First-principles data

gaseous SiH(NH2)2⁻, singlet, anion of: diamidohydridosilicon; ωB97X-D3(BJ); Si partial atomic charge (Hirshfeld): -0.23 e; q_Hirshfeld(terminal H on central Si): -0.17 e; Hirshfeld partial charge of each amido group: -0.30 e
OSiO adsorbed on Al-terminated Al3Ti(110); optB88-vdW//rev-vdW-DF2 (remark: the same calculation in rev-vdW-DF2 missed its lab check; the surface itself rearranges); formation energy w.r.t. H₂O(g) + SiH₄(g) + H₂(g): -3.18 eV